Computed values

tetragonal ScHfIr₂ (space group I4/mmm); r2SCAN; average volume per atom 17.0 A^3/atom
rhombohedral Rb₄NaH₅ (space group R3̄m); HSE06; average volume per atom 24.4 A^3/atom
delafossite CuAlO₂ (space group R3̄m), uniaxially strained by +1% along [0001]; PET-OMat-S (machine-learned potential); mean phonon thermal conductivity κph at a temperature of 300 K 47.65 W/mK; in-plane (⊥ c) lattice thermal conductivity at 300 K 42.02 W/mK; κL,c(300 K) 58.91 W/mK; isotropic average of the lattice thermal conductivity tensor at 300 K in the absence of isotopic disorder 48.23 W/mK; vs experiment: unstrained CuAlO2 (delafossite, R-3m): thermal conductivity 3.5 W/(m K) (298 K, bulk material), thermal conductivity 3.5 W/(m K) (298 K)
Ni2AuSn2 (space group P3m1), at 6 GPa; HSE06; theoretical Eg 0.00 eV
InGaAl2N4 (space group P-42m), +0.8% biaxial strain in the (110) plane; HSE06+BSE; index of refraction at 589 nm (excitons included) 2.453
KIrSe2 (space group P-3m1); TM; average volume per atom 22.8 A^3/atom
cubic Y₂Sc₆O (space group Fm3̄m); PBEsol; DOS within ~0.2 eV of EF 1.462 states/eV per atom; G_VRH 10.66 GPa; VRH-averaged elastic modulus E 29.90 GPa; stiffness matrix element C11 54.26 GPa; stiffness matrix element C12 49.78 GPa; stiffness matrix element C44 25.78 GPa
monoclinic AuPS₂ (space group Pm); HSE06+D3; minimum first-shell coordination distance d_min of P 1.993 Å; longest center-to-vertex distance in the P coordination polyhedron 2.275 Å